Computed values

BaCu3Si2 in C2/m; r²SCAN; bulk resistivity times mean free path along the axis where the product is largest 36.1 ×10⁻¹⁶ Ω m²